Computed values

| Formula | Case | Method | Remark | ¹⁷O quadrupole coupling C_Q (eQV_zz/h) [MHz] | ηQ |
|---|---|---|---|---|---|
| a-InGaZnO₄ model prepared by cooling at 3 K/ps | O atom (of a hydroxyl; neighbours In at 2.08 Å (which has 6 O), In at 2.16 Å (5 O); H at 0.981 Å; 0.98 Å from the defect) at interstitial H (charge -1; as a hydroxyl; nearest metals Ga at 2.4 Å, Ga at 2.4 Å, In at 2.6 Å, In at 2.7 Å and In at 2.9 Å) | HSE06 on r²SCAN geometries | such values missed their lab check; a learned potential made the glass; metals trap two of the electrons, and in HSE06 such forms are almost never as stable as charge +1; the sign means little, as η is near 1 | 6.77 | 0.83 |